ordered MoSe1.5Te0.5 in P3m1 / PBE+D3(BJ) (remark: doubtful) / static dielectric constant: 16.4
Al2S3 in R-3c, -1.5% biaxial strain in the (0001) plane / GGA-PBE / static dielectric constant: 15.1